Calculations on Al4 C7 Hf2 Si2 [#166] with r2SCAN yield a mean atomic volume of 11.4 A^3/atom.
With HSE06+D3, we obtain for Cl1 H1 Hg1 S3 Zn2 [#11] a formation energy of -0.69 eV/atom.
With r²SCAN+rVV10, with faces that a learned potential relaxed and DFT didn't, we obtain for Ga2 Ge2 Se16 Sr6 Zn3 [#199] an E_form of a 5 nm particle from MLFF-relaxed slabs not re-relaxed in DFT of -1.219 eV/atom.
With r2SCAN, we obtain for Cu2 O3 Si1 [#15] a magnetic moment per atom of 0.00 μ_B/atom.
Calculations on Co1 Fe6 Ge1(0001) surface [#166] (slab: large) with RPBE yield a RPBE-calculated hydrogen adsorption energy ΔE_H* of -0.37 eV, a RPBE-calculated nitrogen adsorption energy ΔE_N* of -0.51 eV and a hydrogen adsorption energy minus nitrogen adsorption energy calculated with the RPBE functional of 0.14 eV.
With r²SCAN+rVV10, we obtain for Na2 Pb2 Se2 Te1 [#160] a shallow-acceptor binding energy (hydrogenic effective-mass model) of 4.4 meV, an a_B* of a hydrogen-like acceptor of 22.2 Å, a hydrogenic donor ionization energy E_D of 1.1 meV, an a_B* of a hydrogen-like donor of 98.4 Å and a static relative permittivity ε_r screening a point charge of 71.0.
With r2SCAN, we obtain for the (11-22) surface of Ge3SiO [P3] (remark: may be polar) a specific surface energy of 1.26 J m⁻².
Calculations on Nb1 Te4 Ti1 [#63] with r²SCAN+D4 yield a mean atomic volume of 27.6 A^3/atom.
Calculations on NaPaO3 [R3c] with r2SCAN yield a compression modulus of 100 GPa.
With RPBE, we obtain for Ag1 Cr8 Ir4 Mg2 Pd9(001) surface [#6] a RPBE-calculated oxygen adsorption energy ΔE_O* of 0.99 eV, a RPBE E_ad(CO) of -1.22 eV and a DFT-RPBE adsorption energy of atomic oxygen minus that of CO of 2.21 eV.
With r²SCAN+U, we obtain for Ni2 O8 Sr1 V2 [#148] a magnetic moment per atom of 0.00 μ_B/atom.
With r2SCAN, we obtain for the (10-14) surface of NaTaN2 [R-3m] a specific surface energy of 0.92 J m⁻².
With r²SCAN+rVV10, we obtain for B3 Cs1 Te6 Zr6 [#162] a density of 5.54 g cm⁻³, an energy of cohesion of 5.32 eV/atom and a D(E_F) of 0.227 per eV per atom.
Calculations on SrZnSi [I41md] with r2SCAN yield a mean atomic volume of 23.6 A^3/atom.
Calculations on N3 Ta4 Ti1 [#166] with r2SCAN yield a mean atomic volume of 12.4 A^3/atom.
With r2SCAN, we obtain for Mo2 O7 Sr1 [#166] an elastic shear modulus of 4 GPa and a Young's modulus E of 11 GPa.
Calculations on C2 Pt4 Ti3 [#166] with r2SCAN yield a density of 13.19 g cm⁻³, an energy of cohesion of 6.41 eV/atom and a D(E_F) of 0.619 per eV per atom.
With HSE06, we obtain for Cd13 Li2 Pb1 Se16 [#121] a theoretical band gap of 0.84 eV.
Calculations on Ba4 C9 Sr2 [#12] with r2SCAN yield an elastic shear modulus of 24 GPa and a Young's modulus E of 62 GPa.
Calculations on Ir1 Os1 [#51] with r2SCAN yield a density of 22.52 g cm⁻³, a decomposition energy ΔE_d (compound minus competing phases) of 37 meV per atom, an energy of cohesion of 7.60 eV/atom and a D(E_F) of 0.77 per eV per atom.
With r2SCAN, we obtain for NiHf7O16 [C2/c] a density of 9.27 g cm⁻³, a decomposition energy ΔE_d (compound minus competing phases) of 85 meV per atom and an energy of cohesion of 7.30 eV/atom.
Calculations on ZrTiN2 [R-3m] with r2SCAN yield an elastic shear modulus of 151 GPa and a Young's modulus E of 380 GPa.
Calculations on Cu2 O11 Si5 [#17] with r²SCAN+U+rVV10 yield a formation energy of -2.61 eV/atom.
With vdW-DF3-opt2, we obtain for AlTi2S6 [P-31m] a formation energy of -1.17 eV/atom.
Calculations on F1 Gd1 O15 Zr7 [#1] with r2SCAN (remark: the magnetic order is undecided) yield a max. atomic moment of 6.83 μ_B, a saturation magnetisation μ_0M_s of 0.29 T and an energy advantage of parallel spin alignment over the best alternative arrangement of 0.0 meV per magnetic atom.
With r²SCAN+rVV10, we obtain for Ag1 Cd3 O12 P3 Pd1(001) surface [#15] a specific surface energy of 0.86 J m⁻².
With r2SCAN, we obtain for W2N3 [P63/mmc] (no spin) a formation energy of -0.19 eV/atom.
Calculations on Nb1 O10 V3 [#4] (compare: mixture) with LDA yield a V_0 (LDA) of 14.77 A^3/atom and an E_form calculated within the LDA of -2.650 eV/atom.
Calculations on Sc5 Se4 Te4(001) surface [#2] with r2SCAN yield a work function Φ of 6.80 eV.
Calculations on As2 Be2 Ca3 S2 [#166] with r²SCAN+rVV10 yield an elastic shear modulus of 50 GPa and a Young's modulus E of 121 GPa.
Calculations on Cr3 Ga1 Mn2 S8 [#166] with r2SCAN yield an elastic shear modulus of 37 GPa and a Young's modulus E of 98 GPa.
Calculations on Cd2 P1 Rh3(110) surface [#213] with RPBE yield a RPBE-calculated hydrogen adsorption energy ΔE_H* of -0.48 eV, a RPBE E_ad(OH) of 0.11 eV and a DFT-RPBE adsorption energy of atomic hydrogen minus that of OH of -0.59 eV.